DFT results

Q: What does PW91 give for CdIBr [P4/nmm] (remark: doubtful: it includes the strain energy of another functional's geometry)?
A: The formation energy from the elements is -0.49 eV per atom.

Q: What does DFT-r2SCAN give for TiAgAl intermetallic [P3m1]?
A: The C$_{44}$ is 32.98 GPa, the ν (Hill average) is 0.319, the longitudinal wave speed c$_{L}$ in a polycrystal is 5.254 km/s, the transverse sound velocity v$_{t}$ of the polycrystalline aggregate is 2.710 km/s and the Debye temperature (elastic) is 354.2 K.